First-principles data

Calculations on one adsorbed Ir atom at an A-type step (square microfacet) of Ir(111) with an alternating Ir–W step edge with transition-state theory on r2SCAN+rVV10 (remark: this method missed its lab check on barriers; the added element's arrangement is assumed) yield a periphery-diffusion hopping rate per path along the foot of the step at 25 °C of 2.4e-14 s⁻¹, a periphery-diffusion hopping rate per path along the foot of the step at 100 °C of 4.5e-09 s⁻¹, a periphery-diffusion hopping rate per path along the foot of the step at 250 °C of 0.0047 s⁻¹ and a periphery-diffusion hopping rate per path along the foot of the step at 400 °C of 10 s⁻¹.

Calculations on an isolated Al adatom at the A-type step (square microfacet) of Pt(111) with transition-state theory on RPBE with PBEsol's prefactor (remark: the same calculation in r2SCAN+rVV10 missed its lab check on barriers) yield a periphery-diffusion hopping rate per path along the foot of the step at 25 °C of 1.3 s⁻¹, a periphery-diffusion hopping rate per path along the foot of the step at 100 °C of 480 s⁻¹, a periphery-diffusion hopping rate per path along the foot of the step at 250 °C of 400000 s⁻¹ and a periphery-diffusion hopping rate per path along the foot of the step at 400 °C of 1.7e+07 s⁻¹.

Calculations on a single Cu adatom at a close-packed step, with Ag in every second site of its edge, of Cu(100) with transition-state theory on PBEsol with r2SCAN+rVV10's prefactor (remark: the same calculation in r2SCAN+rVV10 missed its lab check on barriers; the adatom is metastable, as it's lower once it enters or rearranges the surface; the added element's arrangement is assumed) yield a periphery-diffusion hopping rate per path along the foot of the step at 25 °C of 31000 s⁻¹, a periphery-diffusion hopping rate per path along the foot of the step at 100 °C of 1.3e+06 s⁻¹, a periphery-diffusion hopping rate per path along the foot of the step at 250 °C of 8.9e+07 s⁻¹ and a periphery-diffusion hopping rate per path along the foot of the step at 400 °C of 9.4e+08 s⁻¹.

With transition-state theory on RPBE with PBEsol's prefactor, we obtain for an isolated Ru adatom at the A step of stepped Ru(0001), the step having a square microfacet and Mg in every third edge site (remark: the same calculation in r2SCAN+rVV10 missed its lab check on barriers; the adatom is metastable, as it's lower once it enters or rearranges the surface; the added element's arrangement is assumed) a periphery-diffusion hopping rate per path along the foot of the step at 25 °C of 1.7e-13 s⁻¹, a periphery-diffusion hopping rate per path along the foot of the step at 100 °C of 2.2e-08 s⁻¹, a periphery-diffusion hopping rate per path along the foot of the step at 250 °C of 0.016 s⁻¹ and a periphery-diffusion hopping rate per path along the foot of the step at 400 °C of 28 s⁻¹.

Calculations on a single Ir adatom at an A step (with a square microfacet) of Co(0001) with transition-state theory on RPBE (remark: the same calculation in r2SCAN+rVV10 missed its lab check on barriers) yield a periphery-diffusion hopping rate per path along the foot of the step at 25 °C of 790 s⁻¹, a periphery-diffusion hopping rate per path along the foot of the step at 100 °C of 65000 s⁻¹, a periphery-diffusion hopping rate per path along the foot of the step at 250 °C of 9.9e+06 s⁻¹ and a periphery-diffusion hopping rate per path along the foot of the step at 400 °C of 1.6e+08 s⁻¹.

With transition-state theory on RPBE, we obtain for an isolated Ti adatom at the A-type step (square microfacet) of Ni(111) (remark: the same calculation in r2SCAN+rVV10 missed its lab check on barriers) a periphery-diffusion hopping rate per path along the foot of the step at 25 °C of 4.1e+07 s⁻¹, a periphery-diffusion hopping rate per path along the foot of the step at 100 °C of 4.1e+08 s⁻¹, a periphery-diffusion hopping rate per path along the foot of the step at 250 °C of 5.6e+09 s⁻¹ and a periphery-diffusion hopping rate per path along the foot of the step at 400 °C of 2.4e+10 s⁻¹.

Calculations on one adsorbed Rh atom at an A-type step (square microfacet) of Rh(111) with an alternating Rh–Cu step edge with transition-state theory on r2SCAN+rVV10 with PBEsol's prefactor (remark: this method missed its lab check on barriers; the slab's magnetism may be an artefact; the added element's arrangement is assumed) yield a periphery-diffusion hopping rate per path along the foot of the step at 25 °C of 0.29 s⁻¹, a periphery-diffusion hopping rate per path along the foot of the step at 100 °C of 130 s⁻¹, a periphery-diffusion hopping rate per path along the foot of the step at 250 °C of 140000 s⁻¹ and a periphery-diffusion hopping rate per path along the foot of the step at 400 °C of 6.9e+06 s⁻¹.

With transition-state theory on RPBE with r2SCAN+rVV10's prefactor, we obtain for a single Ru adatom at an A step (with a square microfacet) of Ag(111) (remark: the same calculation in r2SCAN+rVV10 missed its lab check on barriers; the adatom is metastable, as it's lower once it enters or rearranges the surface) a periphery-diffusion hopping rate per path along the foot of the step at 25 °C of 410000 s⁻¹, a periphery-diffusion hopping rate per path along the foot of the step at 100 °C of 1e+07 s⁻¹, a periphery-diffusion hopping rate per path along the foot of the step at 250 °C of 3.9e+08 s⁻¹ and a periphery-diffusion hopping rate per path along the foot of the step at 400 °C of 3e+09 s⁻¹.

Calculations on an isolated Cu adatom at a close-packed step edge of Al(100) with transition-state theory on r2SCAN+rVV10 (remark: this method missed its lab check on barriers) yield a periphery-diffusion hopping rate per path along the foot of the step at 25 °C of 35 s⁻¹, a periphery-diffusion hopping rate per path along the foot of the step at 100 °C of 6100 s⁻¹, a periphery-diffusion hopping rate per path along the foot of the step at 250 °C of 2.2e+06 s⁻¹ and a periphery-diffusion hopping rate per path along the foot of the step at 400 °C of 5.7e+07 s⁻¹.

With transition-state theory on r2SCAN+rVV10, we obtain for W/W(110), single adatom at a close-packed step (remark: this method missed its lab check on barriers; the slab's magnetism may be an artefact) a periphery-diffusion hopping rate per path along the foot of the step at 25 °C of 0.00062 s⁻¹, a periphery-diffusion hopping rate per path along the foot of the step at 100 °C of 0.84 s⁻¹, a periphery-diffusion hopping rate per path along the foot of the step at 250 °C of 3100 s⁻¹ and a periphery-diffusion hopping rate per path along the foot of the step at 400 °C of 300000 s⁻¹.